First-principles data

* cubic Sc2O3 [Ia-3], interstitial Ge, in the lowest form on its migration path: DFT-PBEsol (remark: not checked against measurements) relaxation volume (charge 0) 15.2 Å³
* wurtzite AlN [P63mc], Ge on Al's site next to Mg on Al's site, in its lowest form at each charge: DFT-r2SCAN (remark: not checked against measurements) relaxation volume (charge 0) 5.1 Å³, slope of the formation energy with tensile biaxial strain in the (001) plane (charge 0) -106 meV/%, slope of the formation energy with tensile strain under uniaxial stress along [100] (charge 0, minimum over orientations) -42 meV/%, slope of the formation energy with tensile strain under uniaxial stress along [100] (charge 0, maximum over orientations) -36 meV/%
* tetragonal Ta₄N₅ [I4/m, tetragonal], O hopping between interstitial positions, highest saddle point for 3D diffusion, O coordinated by 3 Ta and 4 N, host N displaced from lattice sites: DFT-r2SCAN (remark: rough, from a coarse k-mesh) relaxation volume 15.9 Å³
* 4H-SiC [P63mc], As on Si's site next to Be on Si's site, in its lowest form at each charge: DFT-r2SCAN (remark: not checked against measurements) relaxation volume (charge 0) 1.4 Å³, slope of the formation energy with tensile biaxial strain in the (001) plane (charge 0) -22 meV/%, slope of the formation energy with tensile strain under uniaxial stress along [100] (charge 0, minimum over orientations) -30 meV/%, slope of the formation energy with tensile strain under uniaxial stress along [100] (charge 0, maximum over orientations) 4 meV/%
* α-quartz silica, vacancy-vacancy pair (v_Si–v_O), most favourable atomic arrangement for each defect charge: DFT-r2SCAN (remark: depends on the cell's size; not checked against measurements) relaxation volume (charge 0) -22.6 Å³, slope of the formation energy with tensile biaxial strain in the (001) plane (charge 0) -114 meV/%, slope of the formation energy with tensile strain under uniaxial stress along [100] (charge 0, minimum over orientations) -115 meV/%, slope of the formation energy with tensile strain under uniaxial stress along [100] (charge 0, maximum over orientations) 65 meV/%
* alpha-quartz GeO2 [P3121], N on O's site next to interstitial H, in its lowest form at each charge: DFT-r2SCAN (remark: not checked against measurements) relaxation volume (charge 0) 4.2 Å³, slope of the formation energy with tensile biaxial strain in the (001) plane (charge 0) -15 meV/%, slope of the formation energy with tensile strain under uniaxial stress along [100] (charge 0, minimum over orientations) -24 meV/%, slope of the formation energy with tensile strain under uniaxial stress along [100] (charge 0, maximum over orientations) 4 meV/%
* c-silicon, Te-Bi pair (Te_Si–Bi_Si), most favourable atomic arrangement for each defect charge: DD-r²SCAN relaxation volume (charge 0) 25.4 Å³, slope of the formation energy with tensile biaxial strain in the (001) plane (charge 0) -199 meV/%, slope of the formation energy with tensile strain under uniaxial stress along [110] (charge 0, minimum over orientations) -108 meV/%, slope of the formation energy with tensile strain under uniaxial stress along [110] (charge 0, maximum over orientations) -78 meV/%
* baddeleyite-type hafnium oxide, vacancy-Ca pair (v_O–Ca_Hf), most favourable atomic arrangement for each defect charge: DFT-HSE06 (remark: not checked against measurements) relaxation volume (charge -1, Fermi level at the valence band top) 5.4 Å³, relaxation volume (charge -1, Fermi level at the conduction band bottom) 5.4 Å³